First-principles data

AlGa₂N₃ [Imm2], O-for-N substitution, crystallographic site 4d, (x, y, z) = (0, 0.16, 0.76) | HSE | transition level ε(1+/0) measured from the VBM: 3.73 eV | transition level ε(1+/0) measured down from the CBM: 0.04 eV
InAl2Sb3 [Cc], Sn on In's site | r²SCAN+rVV10 with HSE06 band edges | transition level ε(1+/0) measured from the VBM: 1.22 eV | transition level ε(1+/0) measured down from the CBM: 0.40 eV | transition level ε(0/1-) measured from the VBM: 1.43 eV | transition level ε(0/1-) measured down from the CBM: 0.19 eV
HfO₂ [Pca2₁], H-Ta pair (Hᵢ–Ta_{Hf}) | HSE (remark: some electrons of Ta_Hf–H_i(-5) may be the host's own) | transition level ε(3-/5-) measured from the VBM: 5.59 eV | transition level ε(3-/5-) measured down from the CBM: 0.50 eV
YWN3 [C2/c], C on N's site, site 8f at 0.14 0.5 0.44 | HSE (remark: further charges may be stable) | transition level ε(3+/1-) measured from the VBM: 1.44 eV | transition level ε(3+/1-) measured down from the CBM: 1.94 eV
2H-SiC, Si vacancy | r²SCAN with HSE06 band edges | transition level ε(2-/3-) measured from the VBM: 2.76 eV | transition level ε(2-/3-) measured down from the CBM: 0.40 eV | transition level ε(3-/4-) measured from the VBM: 3.14 eV | transition level ε(3-/4-) measured down from the CBM: 0.02 eV
enargite-type Cu₃PS₄, Zn-for-Cu substitution, 2a position with (x, y, z) = (0, 0.15, 0) | HSE | transition level ε(1+/0) measured from the VBM: 1.90 eV | transition level ε(1+/0) measured down from the CBM: 0.34 eV | transition level ε(0/1-) measured from the VBM: 1.90 eV | transition level ε(0/1-) measured down from the CBM: 0.34 eV
baddeleyite (ZrO₂), O-Ge pair (Oᵢ–Ge_{Zr}) | HSE | transition level ε(2-/4-) measured from the VBM: 4.00 eV | transition level ε(2-/4-) measured down from the CBM: 1.21 eV
Li₂PtI₆O₁₈ [P3], O vacancy, crystallographic site 3d, (x, y, z) = (0.22, 0.12, 0.22) | r²SCAN with HSE06 band edges (remark: further charges may be stable) | transition level ε(2+/1+) measured from the VBM: 1.40 eV | transition level ε(2+/1+) measured down from the CBM: 2.14 eV | transition level ε(1+/0) measured from the VBM: 1.42 eV | transition level ε(1+/0) measured down from the CBM: 2.11 eV
Hf₂BaO₅ [C2/m], Mn-for-Hf substitution, 4i Wyckoff site with reduced coordinates (0.46, 0, 0.29) | HSE (remark: further charges may be stable) | transition level ε(1-/2-) measured from the VBM: 2.90 eV | transition level ε(1-/2-) measured down from the CBM: 2.21 eV
La2O2Se [P-3m1], V on La's site | HSE | transition level ε(1-/2-) measured from the VBM: 3.15 eV | transition level ε(1-/2-) measured down from the CBM: 0.23 eV
NaBaP3O9 [P212121], F on O's site, site 4a at 0.01 0.06 0.93 | HSE | transition level ε(1+/1-) measured from the VBM: 4.66 eV | transition level ε(1+/1-) measured down from the CBM: 2.80 eV
MgSn(BO3)2 [R-3], interstitial H | HSE | transition level ε(1+/1-) measured from the VBM: 4.51 eV | transition level ε(1+/1-) measured down from the CBM: 1.33 eV